Ba₂CaI₃Br₃ (space group No. 143)
functional: r2SCAN+rVV10
atomic volume: 35 A^3/atom

NaAlS2 (space group I4/mcm)
functional: r2SCAN+rVV10
atomic volume: 19 A^3/atom